Simulation summary

crystal; space group; case; method; volume change [%]
CrCo2Ge; P4/mmm, no. 123; at a pressure of 6 GPa; DFT (PBEsol); -2.473